| crystal | symmetry | system | theory | remark | result |
|---|---|---|---|---|---|
| zinc monoxide | - | Ag_{Zn}–S_{O} complex, charge 0, spin 1/2, about C3v symmetry, nucleus: S with 3 Zn at 2.27 Å and 1 Ag at 2.32 Å, part of the defect, 2.32 Å from the atom with the most spin | HSE06 hybrid DFT | - | quadrupole coupling constant (QCC) eQV_zz/h for sulfur-33 -20.4 MHz; asymmetry parameter of the electric-field-gradient (EFG) tensor 0.00; spin density integrated over the atom's Voronoi cell 0.321 electrons; integrated s spin density inside the atomic PAW sphere 0.014 electrons; p-orbital spin population in the atom's PAW sphere 0.206 electrons |
| 4H-carborundum | - | defect pair of sulfur at the carbon position and vanadium at the silicon position, 4H polytype, charge +2, spin 1/2, on the quasi-cubic site of C and the quasi-cubic site of Si, about Cs symmetry, nucleus: S with 3 Si at 2.19 to 2.20 Å and 1 V at 2.38 Å, part of the defect, 2.38 Å from the atom with the most spin | PBEsol on HSE06 geometries | - | quadrupole coupling constant (QCC) eQV_zz/h for sulfur-33 3.65 MHz; spin density integrated over the atom's Voronoi cell 0.013 electrons |
| β-Ga2O3 | C2/m | S on O's site, charge +1, spin 1/2, on the O site with 3 Ga at a mean 1.91 Å, about C1 symmetry, nucleus: S with 3 Ga at 2.22 to 2.46 Å and 1 O at 2.54 Å, part of the defect and with the most spin | DD-PBE0 on HSE06 geometries | this charge is never the stable one | quadrupole coupling constant (QCC) eQV_zz/h for sulfur-33 -32.5 MHz; spin density integrated over the atom's Voronoi cell 0.570 electrons |
| alpha-quartz silicon(IV) oxide | - | S_{O}–V_{O} complex, charge +1, spin 1/2, about C1 symmetry, nucleus: S with 2 Si at 2.10 Å, part of the defect, 2.1 Å from the atom with the most spin | DD-PBE0 on HSE06 geometries | this charge is never the stable one; the sign means little, as η is near 1 | quadrupole coupling constant (QCC) eQV_zz/h for sulfur-33 22.2 MHz |
| gallium mononitride | - | Li_{Ga}–S_{N} complex, charge +1, spin 1, about Cs symmetry, nucleus: S with 3 Ga at 2.26 to 2.29 Å and 1 Li at 2.29 Å, part of the defect, 3.13 Å from the atom with the most spin | DD-PBE0 on HSE06 geometries | - | quadrupole coupling constant (QCC) eQV_zz/h for sulfur-33 4.71 MHz; spin density integrated over the atom's Voronoi cell 0.084 electrons |
| diamond (carbon) | - | Mg_{C}–S_{C} complex, charge -1, spin 1/2, about Cs symmetry, nucleus: S with 3 C at 1.71 to 1.84 Å and 1 Mg at 2.12 Å, part of the defect and with the most spin | r2SCAN on HSE06 geometries | this charge is never the stable one; probably depends on the cell's size; the sign means little, as η is near 1 | quadrupole coupling constant (QCC) eQV_zz/h for sulfur-33 -22.5 MHz |